Calculated properties

| Formula | Symmetry | Case | Theory | Volume [A^3/atom] |
|---|---|---|---|---|
| Mn2AlP | P21 | - | PET-OMat-S (machine-learned potential) | 12.2 |
| Hf3NbN4 | R-3m | (0001) plane strained biaxially by -1% | RPBE | 11.6 |